{"formula": "gaseous HfCl4(NH2Me)", "xc": "PBE0-D3(BJ)", "smallest Hf-Cl interatomic distance, central atom to ligand [Å]": 2.336, "longest hafnium-chlorine distance from centre to ligand [Å]": 2.346, "d(Hf-N), centre to ligand [Å]": 2.390, "intrinsic atomic orbital charge on the central Hf [e]": 1.23, "Bader partial charge on the Hf centre [e]": 2.48}
{"formula": "gaseous HfCl3(StBu)", "xc": "PBE0-D3(BJ)", "smallest Hf-Cl interatomic distance, central atom to ligand [Å]": 2.306, "longest hafnium-chlorine distance from centre to ligand [Å]": 2.320, "d(Hf-S), centre to ligand [Å]": 2.375, "intrinsic atomic orbital charge on the central Hf [e]": 1.16, "Bader partial charge on the Hf centre [e]": 2.35}
{"formula": "gaseous HfCl4(thf)", "case": "thf: tetrahydrofuran", "xc": "PBE0-D3(BJ)", "smallest Hf-Cl interatomic distance, central atom to ligand [Å]": 2.339, "longest hafnium-chlorine distance from centre to ligand [Å]": 2.352, "d(Hf-O), centre to ligand [Å]": 2.288, "intrinsic atomic orbital charge on the central Hf [e]": 1.24, "Bader partial charge on the Hf centre [e]": 2.50}
{"formula": "gaseous HfCl3(NSi2H6)⁻", "case": "doublet, anion of: trichloro(disilylamido)hafnium", "xc": "ωB97X-D3(BJ)", "shortest Hf–Cl bond length (central atom to ligand) [Å]": 2.425, "longest Hf–Cl distance from the central atom to a ligand [Å]": 2.430, "Hf–N separation [Å]": 2.096, "smallest Cl–Hf–Cl bond angle [°]": 97, "maximum Cl-Hf-Cl angle [°]": 147, "min ∠Cl-Hf-N [°]": 91}
{"formula": "gaseous HfCl4(OH2)⁺", "case": "doublet, cation of: aquatetrachlorohafnium", "xc": "ωB97X-D3(BJ)", "shortest Hf–Cl bond length (central atom to ligand) [Å]": 2.275, "longest Hf–Cl distance from the central atom to a ligand [Å]": 2.458, "Hf–O separation [Å]": 2.210, "smallest Cl–Hf–Cl bond angle [°]": 64, "maximum Cl-Hf-Cl angle [°]": 130, "min ∠Cl-Hf-O [°]": 84}
{"formula": "gaseous HfCl4(CO)⁻", "case": "doublet, anion of: carbonyltetrachlorohafnium", "xc": "ωB97X-D3(BJ)", "shortest Hf–Cl bond length (central atom to ligand) [Å]": 2.401, "longest Hf–Cl distance from the central atom to a ligand [Å]": 2.426, "Hf–C separation [Å]": 2.195, "min ∠C-Hf-Cl [°]": 80, "θ_max(C–Hf–Cl) [°]": 124, "smallest Cl–Hf–Cl bond angle [°]": 95}
{"formula": "gaseous HfCl4(NCMe)", "case": "name: (acetonitrile)tetrachlorohafnium", "xc": "ωB97X-D3(BJ)", "shortest Hf–Cl bond length (central atom to ligand) [Å]": 2.339, "longest Hf–Cl distance from the central atom to a ligand [Å]": 2.350, "Hf–N separation [Å]": 2.381, "smallest Cl–Hf–Cl bond angle [°]": 98, "maximum Cl-Hf-Cl angle [°]": 118, "min ∠Cl-Hf-N [°]": 82}